Calculations on a free-standing (100) slab of antipolar orthorhombic (Pbca) ZrO2 with 6 cation layers (orientation given in the axes of a 10.1 × 5.3 × 5.1 Å cell, both faces clean) with one-shot HSE06 on r2SCAN+rVV10 orbitals and geometries (remark: not checked against measurements; it may have no barrier to the lower form; only metastable) yield an E_surf (mean of both faces) of 1.75 J/m^2 and a relative energy ΔE referenced to monoclinic P21/c bulk of 543.1 meV per cation.

With PBEsol on r2SCAN+rVV10 geometries, we obtain for a free-standing (001) slab of tetragonal (P42/nmc) Hf0.5Zr0.5O2 with 6 cation layers (indices based on a 3.6 × 3.6 × 5.2 Å unit cell, layered Hf/Zr ordering, 4 adsorbed H2O per face, 26 Å² surface cell) (remark: the same calculation in r2SCAN+rVV10 missed its lab check; it may have no barrier to the lower form; only metastable) an E_surf (mean of both faces, relative to the crystal and free H2O at 0 K) of -0.99 J/m^2.

Calculations on a (100) slab in vacuum with 2 cation layers cleaved from bulk α-PbO2-type SnO2 (space group Pbcn) (orientation given in the axes of a 4.7 × 5.7 × 5.2 Å cell, both faces clean) with PBEsol on r2SCAN+rVV10 geometries (remark: not checked against measurements) yield an E_surf (mean of both faces) of 1.63 J/m^2, an energy relative to bulk rutile (P42/mnm) of 1566.7 meV per cation, a ΔE_bulk of the parent crystal vs. rutile (P42/mnm) of 42.4 meV per cation and a magnitude of the vacuum-level offset between the two faces of 0.00 eV.

Calculations on a freestanding (100) film of cubic-phase CeO2 (fluorite, space group Fm-3m) with a thickness of 4 cation layers (pristine surface) with PBEsol on r2SCAN+rVV10 geometries (remark: not checked against measurements) yield an E_surf (mean of both faces) of 1.61 J/m^2, an excess energy over bulk cubic fluorite (Fm-3m) of 740.0 meV per cation and a magnitude of the vacuum-level offset between the two faces of 0.01 eV.

In experiments on Co (Fm-3m), the mean surface energy is 1.95 J/m² (solid-vapour, near melting point). With LDA on rescaled PBEsol geometries, we obtain for the cobalt(10-11) surface (P63/mmc, No. 194) (terrace terminated by a closely spaced double layer, without reconstruction) (remark: not checked against measurements) an E_surf of 3.10 J/m^2.